First-principles data

| compound | symmetry | case | theory | remark | electron work function [eV] |
|---|---|---|---|---|---|
| Ag4 In5 | - | film, in (100) orientation,, slab thickness of about 10 Å | TM | - | 4.10 |
| Sc3Sb2Te | - | (010) film, about 12 Å thick ({110} on the underlying cubic axes), with Nb for the outermost Sb | r2SCAN meta-GGA | - | 3.54 |
| C6 Ca1(10-10) surface | R-3m | 5.0 Å thick film | r²SCAN+D3(BJ) | doubtful | 3.37 |
| PdAl4Si | R-3m | (11-20) surface, 8.5 Å film | vdW-DF-cx | - | 4.52 |
| Se1 Ta1 Te1 | P3m1 | isolated sheet, 1-layer | r²SCAN+SOC | doubtful | 4.74 |
| YSc4 | I4/mmm | (110) surface, 7.0 Å film | DFT (PBEsol) | - | 3.05 |
| Ga2 La1 Ni2 Sc1(10-10) surface | P-3m1 | 3.7 Å thick film | HSE06 hybrid DFT | - | 4.26 |
| Co1 Si2 Ta1 Zr1(100) surface | I-4m2 | 7.5 Å thick film | HSE06 hybrid DFT | doubtful | 4.30 |
| Pt1 Te1 Y2 | - | film, in (11-20) orientation,, ~10 Å thick, indexed on the ordered crystal's axes, outermost Pt replaced by Ir | DFT-LDA | - | 3.52 |
| arsenopyrite-type rhodium diphosphide(100) surface | - | 5.3 Å thick film | HSE06 hybrid DFT | doubtful | 5.08 |
| W2N3 | P63/mmc | sheet, 2 layers | vdW-DF3-opt2 | - | 7.24 |
| Al4 Ca1 Pt1(110) surface | Cmcm | 8.1 Å thick film | r²SCAN+SOC | doubtful: the cells may differ in a second way, such as a distortion that only some of them made, so their differences needn't come from the stated change | 3.74 |
| Cu2 Hg1 Se2 Si1 Te2(110) surface | Fmm2 | 14.8 Å thick film | DFT (PBEsol) | - | 4.97 |
| MnPt2Zn8 | Immm | (010) surface, 10.5 Å film | r2SCAN meta-GGA | not the ground state | 4.39 |
| Ga1 Ir2 W1(110) surface | P4/mmm | 6.0 Å thick film | r²SCAN+SOC | - | 4.87 |
| Ag2 Au3(110) surface | P4/m | 18.0 Å thick film | DFT-LDA | - | 4.72 |
| Ir1 La2 Pd1(110) surface | P4/mmm | 5.0 Å thick film | r²SCAN+SOC | - | 2.57 |
| Cu2 La3 Zn1(110) surface | P4/mmm | 10.3 Å thick film | rev-vdW-DF2 | - | 2.98 |
| Br1 Sb1 Te1 | P3m1 | isolated sheet, 5L | LAK | doubtful | 6.46 |
| Au2 Sn1(100) surface | I4/mmm | 13.0 Å thick film | DFT-LDA | - | 4.63 |
| scandium monoselenide (ScSe) | P-6m2 | (11-20) surface, 12.6 Å thick film | HSE06 hybrid DFT | - | 3.21 |
| Ag1 Ir3 Sc4(11-20) surface | R-3m | 11.4 Å thick film | DFT-LDA | - | 3.60 |
| Pt4 Rh3 Ru2(100) surface | C2/m | 10.9 Å thick film | HSEsol | - | 5.19 |
| As1 Bi1 La2(10-10) surface | R-3m | 7.7 Å thick film | HSE06 hybrid DFT | - | 3.23 |